{"formula": "bare Cu(111)", "case": "ordered monolayer of the sulfonic acid C12H26O3S (R-SO3H → RSO3* + ½ H2, R = dodecyl), 4.55 molecules per nm², 1 per cell", "xc": "r2SCAN+rVV10 on rev-vdW-DF2 geometries", "remark": "not checked against measurements", "reaction energy per molecule relative to the uncoated surface and gas-phase molecules (negative = favorable) [eV]": -2.23, "WF of the uncoated surface [eV]": 4.96}
{"formula": "pristine α-Al₂O₃(0001)", "case": "ordered monolayer of the phosphonic acid C10H6F17O3P (R-PO(OH)2 → RPO3H* + H*, R = 1H,1H,2H,2H-perfluorodecyl, H* on a surface anion), 2.56 molecules per nm², 1 per cell", "xc": "BEEF-vdW on rev-vdW-DF2 geometries", "remark": "not checked against measurements; protons moved, so the layer isn't quite the equation's product; includes a rearrangement of the surface", "reaction energy per molecule relative to the uncoated surface and gas-phase molecules (negative = favorable) [eV]": -4.65}
{"formula": "bare (110)-oriented molybdenum surface", "case": "ordered monolayer of the carboxylic acid C9H18O2 (R-COOH → RCOO* + ½ H2, R = octyl), 4.09 molecules per nm², 2 per cell", "xc": "BEEF-vdW on rev-vdW-DF2 geometries", "remark": "not checked against measurements; a carboxylate has bent over, and binds through its carbon too", "reaction energy per molecule relative to the uncoated surface and gas-phase molecules (negative = favorable) [eV]": -2.18}
{"formula": "bare (1̄11) surface of the monoclinic polymorph of HfO₂", "case": "ordered monolayer of the alcohol C12H26O (R-OH → RO* + H*, R = dodecyl, H* on a surface anion), 4.58 molecules per nm², 2 per cell", "xc": "BEEF-vdW on rev-vdW-DF2 geometries", "remark": "not checked against measurements; protons moved, so the layer isn't quite the equation's product", "reaction energy per molecule relative to the uncoated surface and gas-phase molecules (negative = favorable) [eV]": -1.56}